Simulation summary

1. tetragonal ZrPtSi [P4222, #93], +1% uniaxial strain along [100], other dimensions held: DFT-PBE density of states within about 0.4 eV of the Fermi level 0.663 states/eV per atom
2. trigonal Zr2Nb4C3N3 [P3m1, #156]: DFT-r2SCAN density of states within about 0.4 eV of the Fermi level 0.274 states/eV per atom
3. monoclinic NiVTe4 [P21/m, #11], +2.4% uniaxial strain along [010], other dimensions held: DFT-PBE density of states within about 0.4 eV of the Fermi level 0.579 states/eV per atom
4. Hf2WVO8 [Cmmm]: r2SCAN+rVV10 density of states within about 0.4 eV of the Fermi level 0.299 states/eV per atom, spin polarisation near the Fermi level 73.37 %, largest spin moment on one atom 1.897 μB
5. SnGe2Si [Cm], R3m order with 25% unlike pairs: DFT (LDA) density of states within about 0.4 eV of the Fermi level 0.047 states/eV per atom, energy relative to the Cm order with 62% unlike pairs 17.62 meV/atom
6. monoclinic TiRuO4 [P21/c, #14], at 2.5 GPa: DFT-PBE density of states within about 0.4 eV of the Fermi level 0.633 states/eV per atom, spin polarisation near the Fermi level -15.47 %, largest spin moment on one atom 0.323 μB
7. monoclinic W2V2Ge3Si5 [Pm, #6]: DFT-PBE density of states within about 0.4 eV of the Fermi level 0.318 states/eV per atom
8. Ag6SbAsO8 [P23]: DFT-r2SCAN density of states within about 0.4 eV of the Fermi level 0.331 states/eV per atom
9. Mo6SnS8 [R-3], +0.8% biaxial strain in the (10-10) plane: DFT-PBEsol (remark: doubtful) density of states within about 0.4 eV of the Fermi level 0.469 states/eV per atom
10. NbVN2 [Ama2]: DFT-r2SCAN density of states within about 0.4 eV of the Fermi level 0.261 states/eV per atom
11. trigonal Ru2PtAg [P3m1, #156], at 12 GPa: LDA (VWN) density of states within about 0.4 eV of the Fermi level 0.664 states/eV per atom
12. cubic CuNiMn4O8 [F-43m, #216]: DFT-PBEsol density of states within about 0.4 eV of the Fermi level 0.559 states/eV per atom, spin polarisation near the Fermi level -8.03 %, largest spin moment on one atom 2.602 μB